Computed values

Task: estimate the r2SCAN+rVV10 result for HgI₆MgTl₂ [R3, #146].
Answer: shortest Hg–I bond length 2.76 Å, shortest Mg–I bond length 2.77 Å and shortest Tl–I bond length 3.39 Å

Task: estimate the r2SCAN result for AsO₈P₂Rb [P3̄, #147].
Answer: m_n* parallel to the (001) plane 1.3 m0 and electron effective mass along c 1.9 m0